First-principles data

Task: estimate the MACE-MPA-0 (machine-learned potential) result for the (110) surface of Ge-IV (hydrogen-terminated film, 9.7 Å thick).
Answer: surface energy γ relative to the bulk crystal and gas-phase H$_2$ 0.233 J m-2

Q: What does DFT-LDA give for the (111) surface of diamond cubic Si (space group Fd$\bar{3}$m) (hydrogen-terminated film, 12.5 Å thick) (remark: doubtful: it includes the strain energy of another functional's geometry)?
A: The surface energy γ relative to the bulk crystal and gas-phase H$_2$ is 0.103 J m-2.

Q: What does r²SCAN give for the (10-10) surface of SiGe (space group P63mc) (6.8 Å film, hydrogen-capped)?
A: The surface energy γ relative to the bulk crystal and gas-phase H$_2$ is 0.211 J m-2.

Q: What does SevenNet-0 (machine-learned potential) give for the (110) surface of 3C-SiC (space group F-43m) (9.3 Å film, hydrogen-capped)?
A: The surface energy γ relative to the bulk crystal and gas-phase H$_2$ is -0.216 J m-2.